Calculated properties

Formula & System & Theory & Remark & Result \\
\hline
bare α-Al2O3(0001) & ordered monolayer of the amine C12H27N (R-NH2 → RNH2*, R = dodecyl), 5.11 molecules per nm², 1 per cell & r2SCAN+rVV10 on rev-vdW-DF2 geometries & this kind of calculation missed its lab check; such changes were mostly too negative & ΔΦ (vacuum level shift, no band bending) -3.73 eV \\
all-amorphous Al2O3-on-InGaZnO4 stack & added N atom (bonded to 1 O at 1.54 Å, 1 Al at 1.87 Å, 1 Ga at 2.04 Å and 1 In at 2.27 Å; 0.1 Å into the amorphous InGaZnO4 from the interface) at an O vacancy with added N (charge +1; 0.1 Å into the amorphous InGaZnO4 from the interface) in a stack & r2SCAN ΔSCF on HSE06 geometries & atoms' shifts narrowly missed their lab check; one small model of the interface; includes a wider rearrangement of the stack; a final state kept from drawing electrons into an empty level & XPS binding energy of N 1s from the valence-band edge of amorphous InGaZnO4, with single-line calibration to experiment 397.34 eV \\
bare Pt(111) & one impact of a neutral 6.8 eV Xe atom, incident at 45° from the normal, on a line that passes 0.97 Å from Pt at the top and 1.34 Å from Pt at the top, slab at 0 K, at the moment of the greatest force on the projectile & r2SCAN molecular dynamics & one trajectory, not a mean & force acting on the projectile 9.3 eV/Å; d(projectile–nearest Pt) 2.22 Å; depth z of the projectile (z = 0 at the topmost host atom, z > 0 below) -1.80 Å; E_k(projectile) 3.16 eV \\
hafnon (HfO4Si) & substitutional Al impurity at the Si site (Al_Si) & DD-RSH-CAM & - & Al–O nearest-neighbour bond length for charge +1 1.66 Å; off-center displacement of Al (charge state +1) 0.41 Å; Al–O nearest-neighbour bond length for charge 0 1.69 Å; off-center displacement of Al (charge state 0) 0.19 Å; Al–O nearest-neighbour bond length for charge -1 1.72 Å; off-center displacement of Al (charge state -1) 0.00 Å \\
Ca/Hf co-substituted wurtzite AlN with cation-site fractions of 8.33% Ca and 8.33% Hf & zero stress, one Al40Ca4Hf4N48 special quasirandom structure (SQS) & PBEsol & not checked against measurements & cell length a 3.210 Å; c-axis lattice constant 5.045 Å \\
Ca/V co-substituted wurtzite AlN with cation-site fractions of 4.17% Ca and 2.08% V & unstressed, one Al45Ca2VN48 SQS, uniform polarity inversion across the flat-layer hexagonal state & LDA & the same calculation in r2SCAN+rVV10 missed its lab check; real films switch at far lower fields & ideal coercive field from the steepest point of the switching energy profile, forward 24.8 MV/cm; intrinsic switching field from the maximum slope of the energy path, backward 25.0 MV/cm \\
TaCl5(ads) on clean Ir(111) & not dissociated, surface concentration 0.98E14 cm-2 & r2SCAN+rVV10 & - & shortest Ta-Ir bond length between adsorbate and surface 2.51 Å; shortest Cl-Ir bond length between adsorbate and surface 2.41 Å; largest Ta-Cl bond length change upon adsorption 0.289 Å \\
gaseous WO2(NMe2) & name: (dimethylamido)dioxotungsten & ωB97M-V//ωB97X-D3(BJ) & - & W 5d component of the MO emptied upon vertical ionization 55 %; W 6s component of the MO emptied upon vertical ionization 29 %; O 2p component of the MO emptied upon vertical ionization 9 %; proportion of the orbital vacated on vertical ionisation lying outside the occupied shells of the free atoms 4 %; RMS radius of the vertically ionized orbital 1.5 Å \\
amorphous HfO2 with 6.7 OH per 100 Å² of surface & trimethylaluminium adsorbed, 1.19 nm² supercell, gas pressure 10 Pa & transition-state theory on rev-vdW-DF2//r2SCAN+rVV10 & not checked against measurements; one patch of a glass that a learned potential made & log10(equilibrium coverage) of the molecularly adsorbed species at 250 °C, as a fraction of sites and with reactions neglected -2.6 \\
the reaction CH3CH(CH3)NH* → CH3CH(CH3)N* + H* on Al/Ni-terminated NiAl(110) & - & RPBE//rev-vdW-DF2 & - & intrinsic activation energy of the surface step, from the adsorbed reactant 1.00 eV \\
pre-addition complex of RuOF4 with NH3 en route to Ru(NH2)(OH)F4 in the gas phase & in the singlet electronic state & ωB97M-V//ωB97X-D3(BJ) & not checked against measurements & enthalpy minus the summed enthalpies of the isolated reactants, all at 298 K -86.7 kJ/mol \\
Al on Ti's site in a stack of amorphous Al2O3 between TiN(001) electrodes & topmost electrode plane facing the oxide at interface 1, 5 N + 1 O ligands, N_s = 8.6×10¹³ cm⁻² & HSE06 & one site in one model; only its sign was checked against measurements & electron Schottky barrier shift (positive if the effective work function rises) -0.05 eV \\
InGaZnO4 (amorphous, quench rate = 3 K/ps) & O atom (bonded to 2 In and 2 Ga; 3.24 Å from the defect) at an O vacancy (charge +2; the missing O was bonded to 3 In; nearest metals In at 2.2 Å, In at 2.3 Å, In at 2.4 Å, Zn at 2.8 Å and Ga at 3.4 Å) & HSE06 on r2SCAN geometries & such values missed their lab check; a learned potential made the glass; includes a lasting rearrangement of the glass & electric quadrupole coupling constant C_Q of the O-17 nucleus -2.00 MHz \\
dissociation of adsorbed CoH(PF3)4 into adsorbed CoH(PF3)3 and PF3 on the Si-terminated CoSi2(111) surface & - & rev-vdW-DF2 & this method puts whole depositions too far uphill & reaction energy with each species adsorbed separately -1.40 eV \\
the reactant complex of the gas-phase oxygen transfer RhCl(CO)2 + N2O → RhOCl(CO)2 + N2 & singlet & PW6B95-D3(BJ)//ωB97X-D3(BJ) & not checked against measurements & enthalpy minus the summed enthalpies of the isolated reactants, all at 298 K -58.2 kJ/mol \\
a parallel bilayer of WSe2 midway between AbA BcB and AbA CaC stacking & under a vertical pressure of 4 GPa, sites lettered from the bottom, anions in capitals & rev-vdW-DF2 & not checked against measurements; sensitive to the choice of valence shells & energy (enthalpy) difference with respect to the AbA BcB configuration 41.88 meV per unit cell; interlayer distance between facing atomic planes 2.948 Å \\
(-111)-oriented β-ZrF4 surface & reaction Zr(Me2amd)* + 3 F* → Zr vacancy + ZrF3(Me2amd)(g) (Me2amd = N,N'-dimethylacetamidinate) at a top Zr atom (originally bonded to 6 F), 1.80 nm² supercell & RPBE//r2SCAN+rVV10 & not checked against measurements & desorption energy (E_des) of the etch product 0.46 eV \\
Si & complex of a substitutional In atom and a substitutional Zn atom (In_Si–Zn_Si), charge -1, atom: Si with 1 Zn at 2.32 Å and 3 Si at 2.33 to 2.36 Å, 2.3 Å from the defect & PBEsol ΔSCF on r2SCAN geometries & such values missed their lab check; one k-point can split like atoms by about 0.3 eV; the frozen core may make Si's shifts 10 to 20% too large & E_B(Si 2p) − E_B(Si 2p, perfect crystal) -0.79 eV \\
(001)-oriented polar orthorhombic Hf0.5Zr0.5O2 (space group Pca2_1) between short-circuited (110)-oriented tungsten electrodes & 8 cation planes thick, ordered alloy, bcc W strained to fit the film, abrupt single-domain model, polarization counted from cubic fluorite, with W in place of all the outermost cations and 1 O added for each outermost cation at its top interface & TASK on r2SCAN+rVV10 geometries & not checked against measurements & polarisation-induced change in mean electron barrier Δφ_n (both interfaces, up state minus down state) -0.73 eV \\
a Si dangling bond (backed by two Si and one O) near the interface of Al2O3 on Si(001) & 0.6 Å into the Si from interface 2, the lower (001) face of Si against Al2O3, total charge 0, reaction: Si• + H2 → Si-H + H & r2SCAN & one path at one site in one model; the released atom ends up bonded, not free; the same calculation in HSE06 missed its lab check & activation barrier in the forward direction 0.89 eV \\
gaseous RuHCl & name: chlorohydridoruthenium & ωB97M-V//ωB97X-D3(BJ) & the singlet is spin-contaminated, so the true gap may differ much; a ground state's spin is unsure & singlet energy relative to the quintet (without ZPE) 0.28 eV \\
W substituting for Al at the Σ5 (310)[001] symmetric tilt grain boundary in CsCl-type RuAl & one solute atom per 0.84 nm² & PBEsol & not checked against measurements & impurity segregation energy at the most favourable site with respect to a substitutional lattice site in bulk RuAl (negative = exothermic) 0.41 eV \\
an O vacancy in amorphous In-Ga-Zn oxide (In:Ga:Zn = 2:1:1) & 171-atom sample no. 6 & HISS + transition-state theory with r2SCAN prefactors & a learned potential made the glass; not checked against measurements & log10 diffusion coefficient (cm²/s) of the defect with charge +2 at T = 100 °C -19.6; log10 diffusion coefficient (cm²/s) of the defect with charge +2 at T = 200 °C -15.9; log10 diffusion coefficient (cm²/s) of the defect with charge +2 at T = 300 °C -13.5; log10 diffusion coefficient (cm²/s) of the defect with charge +2 at T = 400 °C -11.9 \\
single Cu adatom on the Ta(110) surface whose outermost layer is one-quarter Si & - & RPBE & not checked against measurements; the added element's arrangement is assumed & lowest hopping diffusion barrier 0.498 eV; exchange diffusion barrier with a surface atom 0.638 eV \\